Calculated properties

Compound & Symmetry & Theory & Energy separation ΔE to the next valence band [eV] \\
\hline
BaSe₄SrTi & P2₁/m & r²SCAN+rVV10 & 0.03 \\